Calculations on In2HfF6 (P-3m1) with r2SCAN yield an E_hull of 27 meV/atom, an E_coh of 4.90 eV per atom, a ρ_calc of 4.56 g cm⁻³ and a formation energy per atom including spin-orbit coupling of -3.069 eV per atom.

Calculations on CsNdZnTe3 (Cmcm) with HSE06 (remark: 4f levels left out) yield a computed energy gap of 2.0 eV.